First-principles data

trigonal Ge3C (P3m1)
functional: SCAN
DOS near EF (about ±0.4 eV): 0.182 states/eV per atom

trigonal Hg3Cd2MgTe6 (P3m1), neutral vacant Cd site (site 2 of 2), 36-atom cell, chemical potentials of the pure elements
functional: DFT-PBEsol
formation energy E_f: 2.27 eV